Compound; Space group; Method; Remark; Result; experiment
TiSiN2O; Cc; GGA-PBEsol; -; "average electronic part of the relative permittivity 4.826; long-wavelength index of refraction (isotropic average) 2.197"; -
zinc-blende GaN; -; PBEsol+D3(BJ)-ATM; -; average electronic part of the relative permittivity 5.923; electronic permittivity = 5.35 (zinc blende, single crystal, 300 K)
cubic ordered ZnSe0.75S0.25; P-43m; DFT-LDA; -; "average electronic part of the relative permittivity 7.126; long-wavelength index of refraction (isotropic average) 2.670; Δn (n_e − n_o) 0.000"; -
rhombohedral N2SiZn; R3m; GGA-PBE; doubtful; average electronic part of the relative permittivity 6.005; -
hexagonal ordered AlS0.5Se0.5; P-6m2; PBE+D3(BJ); -; average electronic part of the relative permittivity 6.349; -
monoclinic AsLi6O8P; Pm; GGA-PBEsol; -; "average electronic part of the relative permittivity 2.713; long-wavelength index of refraction (isotropic average) 1.647"; -
NaLiTaNbO6; R3; GGA-PBEsol; -; "average electronic part of the relative permittivity 5.294; long-wavelength index of refraction (isotropic average) 2.301; Δn (n_e − n_o) -0.019"; -
rhombohedral F3Ga; R-3c; GGA-PBE; -; "average electronic part of the relative permittivity 2.304; long-wavelength index of refraction (isotropic average) 1.518; Δn (n_e − n_o) 0.009"; refractive index = 1.457 (at 589 nm)
rhombohedral O3SiZn; R32; GGA-PBE; -; "average electronic part of the relative permittivity 3.921; long-wavelength index of refraction (isotropic average) 1.980; Δn (n_e − n_o) -0.053"; O3SiZn (amorphous): refractive index = 1.65 (at 589 nm)
hexagonal LiS; P63/mmc; GGA-PBE; doubtful; "average electronic part of the relative permittivity 5.457; long-wavelength index of refraction (isotropic average) 2.336"; -
monoclinic GeO8SiSn2; Pm; GGA-PBE; doubtful; average electronic part of the relative permittivity 4.456; -
monoclinic Al2Ga3InP6; C2; r2SCAN meta-GGA; -; "average electronic part of the relative permittivity 8.725; long-wavelength index of refraction (isotropic average) 2.954"; -
rhombohedral InNaO2; R-3m; GGA-PBEsol; -; "average electronic part of the relative permittivity 3.916; long-wavelength index of refraction (isotropic average) 1.979"; -
tetragonal NbO10P2Ta; P4mm; GGA-PBE; -; "average electronic part of the relative permittivity 3.987; long-wavelength index of refraction (isotropic average) 1.997; Δn (n_e − n_o) -0.018"; -
hexagonal AsBr5Mg4; P-62m; GGA-PBEsol; -; "average electronic part of the relative permittivity 3.992; long-wavelength index of refraction (isotropic average) 1.998"; -
SnSiGeN4; Pm; r2SCAN meta-GGA; -; "average electronic part of the relative permittivity 4.915; long-wavelength index of refraction (isotropic average) 2.217"; -